Crystal & Symmetry & System & Functional & Remark & Work function φ [eV] \\
\hline
Fr2BiF6 & P-3m1 & (10-10) slab, 11.4 Å slab & DFT-HSE06 & - & 5.29 \\
TiV2Cr & P4/mmm & (1 1 0) slab, 8.3 Å slab & r2SCAN+rVV10 & - & 4.70 \\
MgCu6Zn6 & P6/mmm & (10-11) surface, 7.6 Å film & DFT-r2SCAN & - & 4.45 \\
Pd2AsTe & P-6m2 & (11-20) slab, 7.9 Å slab & WC & - & 4.74 \\
Zr2Ga & P63/mmc & (10-10) slab, 12.5 Å slab & DFT (LDA) & - & 3.99 \\
TiAuAl & P63/mmc & (11-20) slab, 8.8 Å slab & MGGAC & - & 4.69 \\
rock-salt GaTe & Fm-3m & (110) surface, 8.2 Å film & TASK & doubtful & 4.54 \\
BaAgBi & P4/nmm & (100) surface, 10.0 Å film & DFT-PBEsol & - & 3.03 \\